(2×2) phase of fcc-site O on Ir(111) at 1/4 ML coverage, surface Ir atom (bonded to H, O and 9 Ir; 1.2 Å below the adsorbate-free surface's top heavy atom; one of 2 alike) beside reacted SiH2(NMe2)2 (split into C4H12N2Si (on Ir and O), H (on O) and H (on Ir)), coverage 0.98 × 10¹⁴ cm⁻²; r2SCAN+rVV10 (remark: other products may be lower); iridium–hydrogen bond length 1.94 Å; iridium–oxygen bond length 2.06 Å; smallest bonded Ir–Ir distance 2.65 Å; longest Ir-Ir bond distance 2.80 Å